First-principles data

SrCuGa₂Al(100) in I-4m2, 8.4 Å thick film by r²SCAN -> work function Φ 3.75 eV
Ba₂ZnAl(11-20) in R3m, 8.9 Å thick film by r²SCAN -> nearest-neighbor distance averaged over all atoms 2.959 Å, film thickness measured between the outermost atomic centers 7.061 Å, shortest interatomic distance 2.469 Å
delafossite AgInO₂ in R-3m, As_In, 1 of 7 replaced by GGA-PBEsol -> substitutional energy 1.74 eV
LaRh₆In₅(010) in Cmmm, 20.4 Å thick film by GGA-PBEsol -> DOS within ~0.2 eV of E_F 0.488 states/eV per atom
Ca₂SnBiO₆ in R3, Sn_Ca (q = 0) (site 1 of 2), 30 atoms per supercell by GGA-PBEsol (remark: doubtful: the average over energy may be far from the value at the Fermi level itself, and can even change the other way) -> DOS within ~0.4 eV of E_F 0.090 states/eV per atom
BaSr₂Ga₂Si₂, (010)-oriented film, ~12 Å thick, indexed on the ordered crystal's axes, outermost Ba replaced by Na by HISS -> DOS within ~0.2 eV of E_F 0.246 states/eV per atom
ZrTi₂Nb₆(100) in C2/m, 9.6 Å thick film by r2SCAN+SOC -> theoretical E_g 0.00 eV
Fe2PdNi6, (001) film, about 7 Å thick (on the ordered crystal's own axes), with Pt for the outermost Ni by HSE (remark: doubtful: the cells may be in different spin or electronic states, so their differences needn't come from the stated change) -> DOS within ~0.2 eV of E_F 0.239 states/eV per atom, DOS spin polarization near E_F -5.16 %, highest spin moment of any atom 3.440 μ_B
CdSn₃O₄ in P2₁/m, V_O (q = 0) (site 4 of 4), supercell size: 32 atoms, reference: pure elements by r²SCAN (remark: doubtful: it includes the strain energy of another functional's geometry) -> defect formation enthalpy ΔH_f 4.07 eV
Sc₃Ga₃Al₂N₈ in Cmm2, Zn_Al (site 2 of 2), 1 of 4 replaced by r²SCAN -> theoretical HOMO-LUMO gap 0.000 eV
NdAsO₄(001) in I4₁/a, 5.7 Å thick film by HSE -> E_vac − E_VBM 8.28 eV
Mg₃Sc₃CuGe₂(10-10) in P-62m, 18.1 Å thick film by r²SCAN -> nearest-neighbor distance averaged over all atoms 2.716 Å, film thickness measured between the outermost atomic centers 16.73 Å, shortest interatomic distance 2.622 Å
Zr3PbO8 in I-42m, neutral O vacancy (3-fold site), 24-atom cell by GGA-PBEsol (remark: doubtful) -> theoretical largest eigenvalue gap in the neighborhood of the Fermi level 1.083 eV
Ca₂LuSbO₆(11-20) in R-3, 5.7 Å thick film by optPBE-vdW -> electron affinity 3.40 eV
Co₂NiAl in R3m by r²SCAN -> magnetic moment 0.95 μB/atom
SrSn₂Te₃ in Immm by BEEF-vdW -> theoretical minimum direct band gap 0.864 eV